Simulation summary

Crystal & Case & Functional & Remark & Bond dissociation energy at 0 K [eV] \\
\hline
gas-phase dissociation VPhCl3 → VCl3 + Ph & - & ωB97M-V//ωB97X-D3(BJ) & not checked against measurements & 2.07 \\
gas-phase dissociation ScCl3(SMe2) → ScCl3 + Me2S & - & CCSD(T)//ωB97X-D3(BJ) & not checked against measurements & 1.42 \\
gas-phase dissociation V(NtBu)Br3 → V(NtBu)Br2 + Br & - & PBE0-D3(BJ)//ωB97X-D3(BJ) & not checked against measurements; the double hybrid and the other functionals disagree & 2.83 \\
gas-phase dissociation MgCp(iPr) → Mg(iPr) + Cp & - & CCSD(T)//ωB97X-D3(BJ) & not checked against measurements & 3.68 \\
gas-phase dissociation TeMe(OtBu) → Te(OtBu) + CH3 & - & PBE0-D3(BJ)//ωB97X-D3(BJ) & not checked against measurements & 2.21 \\
the gas-phase dissociation Se(NH2)(OtBu) → Se(OtBu) + NH2 & - & ωB97M-V//ωB97X-D3(BJ) & not checked against measurements & 2.54 \\
the gas-phase dissociation Mg(SiMe3)Cl → MgCl + SiMe3 & - & B2GP-PLYP-D3(BJ)//ωB97X-D3(BJ) & not checked against measurements & 2.38 \\
gas-phase dissociation MnCp(CO)(N2) → Mn(CO)(N2) + Cp & - & B2GP-PLYP-D3(BJ)//ωB97X-D3(BJ) & not checked against measurements; a ground state's spin is unsure; spin-contaminated & 3.41 \\
gas-phase dissociation GaF3(NHMe2) → GaF2(NHMe2) + F & - & CCSD(T)//ωB97X-D3(BJ) & not checked against measurements & 5.82 \\
the gas-phase dissociation AlCl2(hmds) → AlCl(hmds) + Cl & hmds: bis(trimethylsilyl)amido & r2SCAN-D4//ωB97X-D3(BJ) & not checked against measurements & 5.06 \\
gas-phase dissociation ScPhCl2 → ScCl2 + Ph & - & B2GP-PLYP-D3(BJ)//ωB97X-D3(BJ) & not checked against measurements & 3.69 \\
gas-phase dissociation CrCpF → CrCp + F & - & B2GP-PLYP-D3(BJ)//ωB97X-D3(BJ) & not checked against measurements & 5.60 \\
the gas-phase dissociation FeCpMe(CO)2 → FeMe(CO)2 + Cp & - & ωB97M-V//ωB97X-D3(BJ) & not checked against measurements; the double hybrid and the other functionals disagree; a ground state's spin is unsure & 3.44 \\
the gas-phase dissociation ZnMePh → ZnPh + CH3 & - & CCSD(T)//ωB97X-D3(BJ) & not checked against measurements & 3.22 \\
the gas-phase dissociation NbFCl4 → NbFCl3 + Cl & - & CCSD(T)//ωB97X-D3(BJ) & not checked against measurements; some of this molecule's thresholds have a large triples correction & 3.07 \\
gas-phase dissociation Rh(iPr-amd)(C2H4) → Rh(iPr-amd) + C2H4 & iPr-amd: N,N'-diisopropylacetamidinato & ωB97M-V//ωB97X-D3(BJ) & not checked against measurements; a ground state's spin is unsure; spin-contaminated & 1.81 \\